DFT results

Task: estimate the LDA on PBEsol geometries result for randomly distributed O interstitials in titanium disilicide in Cmcm (3.0 per 100 lattice sites, begun on the site that a later DFT search found).
Answer: change in energy per interstitial (if begun instead on the site that a learned potential chose) 0.18 eV